formula & space group & system & functional & remark & result \\
\hline
KNaMoO4 & Pnma & (010) surface & r²SCAN & may be polar & surface energy 0.81 J/m^2 \\
iron mononitride & F$\bar{4}$3m & - & HSE & - & calculated minimum direct band gap 2.41 eV \\
BaFe$_3$AsO$_7$ & R$\bar{3}$m & - & r2SCAN+U & - & ΔH$_f$ -1.85 eV atom⁻¹ \\
ScPt & Cmcm & - & r²SCAN & - & bulk modulus B 129 GPa \\